TiVCo (Amm2) | r2SCAN | nearest neighbours (Co–Co) 2.33 Å | nearest neighbours (V–Co) 2.33 Å | nearest neighbours (Ti–Co) 2.72 Å | nearest neighbours (Ti–Ti) 2.74 Å
KCrGeS3 (P2_1/m) | r2SCAN | nearest neighbours (Ge–S) 2.31 Å | nearest neighbours (Cr–S) 2.38 Å | nearest neighbours (K–S) 3.18 Å
La3NiPd2Sn3 (P-62m) | r2SCAN | nearest neighbours (Ni–Sn) 2.75 Å | nearest neighbours (Pd–Sn) 3.00 Å | nearest neighbours (La–Pd) 3.10 Å
K4La3PuO8 (R-3m) | r2SCAN | nearest neighbours (Pu–O) 2.40 Å | nearest neighbours (La–O) 2.44 Å | nearest neighbours (K–O) 2.85 Å
CaPt2In7 (I4/mmm) | r2SCAN | nearest neighbours (Pt–In) 2.75 Å | nearest neighbours (In–In) 3.12 Å | nearest neighbours (Ca–In) 3.26 Å
Na2MgZn2Se4 (C2/m) | r2SCAN | nearest neighbours (Zn–Se) 2.38 Å | nearest neighbours (Mg–Se) 2.70 Å | nearest neighbours (Na–Se) 3.00 Å
AcScUO6 (P-31c) | r2SCAN | nearest neighbours (U–O) 2.08 Å | nearest neighbours (Sc–O) 2.11 Å | nearest neighbours (Ac–O) 2.55 Å
Rb2HfI2Cl4 (I4/mmm) | r2SCAN+rVV10 | nearest neighbours (Hf–Cl) 2.44 Å | nearest neighbours (Hf–I) 2.86 Å | nearest neighbours (Rb–I) 3.74 Å
NaCaMnBr6 (P312) | r2SCAN+U+rVV10 | nearest neighbours (Mn–Br) 2.60 Å | nearest neighbours (Ca–Br) 2.85 Å | nearest neighbours (Na–Br) 2.96 Å
Na2In (C222_1) | r2SCAN | nearest neighbours (In–In) 3.06 Å | nearest neighbours (Na–In) 3.18 Å | nearest neighbours (Na–Na) 3.27 Å
Ca2AgZn7 (P-4m2) | r2SCAN | nearest neighbours (Zn–Zn) 2.47 Å | nearest neighbours (Ag–Zn) 2.60 Å | nearest neighbours (Ca–Zn) 3.18 Å
Ti2Nb6Rh (C2/m) | r2SCAN | nearest neighbours (Ti–Rh) 2.63 Å | nearest neighbours (Nb–Nb) 2.69 Å
BaCrO4 (Cmcm) | r2SCAN | nearest neighbours (Cr–O) 1.64 Å | nearest neighbours (Ba–O) 2.70 Å
Mn2ZnC (R-3m) | r2SCAN | nearest neighbours (Mn–C) 1.97 Å | nearest neighbours (Mn–Zn) 2.68 Å
Hf2TiInN (P4/mmm) | r2SCAN | nearest neighbours (Ti–N) 2.05 Å | nearest neighbours (Hf–N) 2.26 Å | nearest neighbours (Hf–In) 3.05 Å
MgHf3Zn4 (Pmmm) | r2SCAN | nearest neighbours (Mg–Zn) 2.82 Å | nearest neighbours (Hf–Zn) 2.83 Å
AgIrO3 (P-1) | r2SCAN | nearest neighbours (Ir–O) 1.94 Å | nearest neighbours (Ag–O) 2.21 Å
Ca2FeSi2 (C2/m) | r2SCAN | nearest neighbours (Fe–Si) 2.45 Å | nearest neighbours (Si–Si) 2.49 Å | nearest neighbours (Ca–Si) 2.95 Å
Ag2GaSbTe4 (Fmm2) | r2SCAN+rVV10 | nearest neighbours (Ga–Te) 2.59 Å | nearest neighbours (Ag–Te) 2.78 Å | nearest neighbours (Sb–Te) 2.89 Å
CaZnFe(AsO4)2(O2) (P-1) | r2SCAN+U | nearest neighbours (O–O) 1.31 Å | nearest neighbours (As–O) 1.64 Å | nearest neighbours (Fe–O) 1.97 Å | nearest neighbours (Zn–O) 1.97 Å | nearest neighbours (Ca–O) 2.27 Å
Ni3SnSe2S2 (C2) | r2SCAN | nearest neighbours (Ni–S) 2.20 Å | nearest neighbours (Ni–Se) 2.35 Å | nearest neighbours (Sn–S) 2.49 Å
C6H2PO2F5 (P21) | r2SCAN+rVV10 | nearest neighbours (H–O) 1.03 Å | nearest neighbours (C–F) 1.33 Å | nearest neighbours (C–C) 1.38 Å | nearest neighbours (H–P) 1.40 Å
La5GaTe8 (I-4) | r2SCAN+rVV10 | nearest neighbours (La–Te) 3.24 Å | nearest neighbours (Ga–Te) 3.25 Å
Ca8In3 (P-1) | r2SCAN | nearest neighbours (Ca–In) 3.18 Å